- VRh<sub>6</sub>Pt in P4/mmm, no. 123: r2SCAN unscreened Drude plasma energy 6.04 eV, smallest eigenvalue of the unscreened plasma frequency tensor 5.89 eV, lowest plasmon energy 9.16 eV, −Re(ε)/Im(ε) at a wavelength of 633 nm 0.74, solar-weighted absorptance of an optically thick sample 21 %, luminous transmittance T<sub>lum</sub> for a 10 nm thin film 9 %
- Sr<sub>5</sub>Pt<sub>2</sub>Ga<sub>5</sub> in C2/m, no. 12: r2SCAN unscreened Drude plasma energy 3.21 eV, smallest eigenvalue of the unscreened plasma frequency tensor 2.27 eV, lowest plasmon energy 11.16 eV, −Re(ε)/Im(ε) at a wavelength of 633 nm 0.71, solar-weighted absorptance of an optically thick sample 37 %, luminous transmittance T<sub>lum</sub> for a 10 nm thin film 43 %
- ScPd<sub>3</sub>In<sub>2</sub> in P4/mmm, no. 123: r2SCAN unscreened Drude plasma energy 5.83 eV, smallest eigenvalue of the unscreened plasma frequency tensor 5.16 eV, lowest plasmon energy 11.86 eV, −Re(ε)/Im(ε) at a wavelength of 633 nm 0.30, solar-weighted absorptance of an optically thick sample 39 %, luminous transmittance T<sub>lum</sub> for a 10 nm thin film 37 %
- Hf<sub>2</sub>MoCo in P4/mmm, no. 123: r2SCAN unscreened Drude plasma energy 4.67 eV, smallest eigenvalue of the unscreened plasma frequency tensor 3.40 eV, lowest plasmon energy 12.97 eV, solar-weighted absorptance of an optically thick sample 41 %, luminous transmittance T<sub>lum</sub> for a 10 nm thin film 25 %, bandwidth of hyperbolic dispersion 0.00 eV
- Ag<sub>5</sub>Zn<sub>4</sub>Al in P4/mmm, no. 123: r2SCAN unscreened Drude plasma energy 8.29 eV, smallest eigenvalue of the unscreened plasma frequency tensor 7.69 eV, lowest plasmon energy 10.82 eV, −Re(ε)/Im(ε) at a wavelength of 633 nm 0.47, solar-weighted absorptance of an optically thick sample 22 %, luminous transmittance T<sub>lum</sub> for a 10 nm thin film 25 %
- BaSrCu<sub>4</sub>Si<sub>2</sub> in P-6m2, no. 187: r2SCAN unscreened Drude plasma energy 4.43 eV, smallest eigenvalue of the unscreened plasma frequency tensor 2.63 eV, lowest plasmon energy 11.54 eV, −Re(ε)/Im(ε) at a wavelength of 633 nm 0.31, solar-weighted absorptance of an optically thick sample 45 %, luminous transmittance T<sub>lum</sub> for a 10 nm thin film 43 %
- EuPb<sub>3</sub> in Pm-3m, no. 221: r2SCAN unscreened Drude plasma energy 3.84 eV, smallest eigenvalue of the unscreened plasma frequency tensor 3.74 eV, lowest plasmon energy 12.53 eV, −Re(ε)/Im(ε) at a wavelength of 633 nm 1.5, solar-weighted absorptance of an optically thick sample 22 %, luminous transmittance T<sub>lum</sub> for a 10 nm thin film 21 %
- Rh<sub>2</sub>PtInB in P4/mmm, no. 123: r2SCAN unscreened Drude plasma energy 1.65 eV, smallest eigenvalue of the unscreened plasma frequency tensor 1.45 eV, lowest plasmon energy 20.92 eV, solar-weighted absorptance of an optically thick sample 43 %, luminous transmittance T<sub>lum</sub> for a 10 nm thin film 17 %, bandwidth of hyperbolic dispersion 0.00 eV
- Mg<sub>4</sub>In<sub>5</sub> in I4/mmm, no. 139: r2SCAN unscreened Drude plasma energy 7.23 eV, lowest plasmon energy 11.35 eV, −Re(ε)/Im(ε) at a wavelength of 633 nm 2.4, solar-weighted absorptance of an optically thick sample 11 %, luminous transmittance T<sub>lum</sub> for a 10 nm thin film 15 %, bandwidth of hyperbolic dispersion 0.00 eV
- LaIrGaN in P4/nmm, no. 129: r2SCAN unscreened Drude plasma energy 3.21 eV, smallest eigenvalue of the unscreened plasma frequency tensor 2.20 eV, lowest plasmon energy 1.79 eV, width of the transparency window above the plasmon 0.00 eV, solar-weighted absorptance of an optically thick sample 52 %, luminous transmittance T<sub>lum</sub> for a 10 nm thin film 46 %
- Ta<sub>2</sub>GaSb<sub>3</sub> in P-4m2, no. 115: r2SCAN unscreened Drude plasma energy 2.10 eV, smallest eigenvalue of the unscreened plasma frequency tensor 1.79 eV, lowest plasmon energy 18.22 eV, solar-weighted absorptance of an optically thick sample 52 %, luminous transmittance T<sub>lum</sub> for a 10 nm thin film 22 %, bandwidth of hyperbolic dispersion 0.00 eV
- D03-ordered Fe<sub>3</sub>Al: r2SCAN unscreened Drude plasma energy 6.50 eV, −Re(ε)/Im(ε) at a wavelength of 633 nm 0.14, solar-weighted absorptance of an optically thick sample 38 %, luminous transmittance T<sub>lum</sub> for a 10 nm thin film 25 %, absorptive part ε<sub>2</sub> of the interband dielectric function averaged from 800 to 2500 nm 14